formula & system & functional & remark & onset of the O K-edge absorption (where the cross-section reaches 0.25 Mb) [eV] & centroid of the O K-edge absorption (over 528 to 548 eV) [eV] & peak energy of the O K-edge absorption (1st of 4 peaks) [eV] & peak energy of the O K-edge absorption (2nd of 4 peaks) [eV] & peak energy of the O K-edge absorption (3rd of 4 peaks) [eV] & peak energy of the O K-edge absorption (4th of 4 peaks) [eV] \\
\hline
InGaZnO$_4$ (amorphous) & O atom (neighbours Ga at 1.85 Å (which has 4 O), Zn at 1.87 Å (3 O), In at 2.27 Å (6 O), In at 2.39 Å (6 O); 3.02 Å from the defect) at an O vacancy (charge 0; the missing O was bonded to 2 Ga and 1 Zn; nearest metals Ga at 1.6 Å, Ga at 1.6 Å, Zn at 2.0 Å, Zn at 3.8 Å and In at 3.8 Å), 1 eV broadening, energies calibrated against the measured ZnO peak & r2SCAN with half a core hole & such values missed their lab check; a learned potential made the glass & 531.82 & 538.97 & 537.8 & 540.1 & 544.4 & 546.5 \\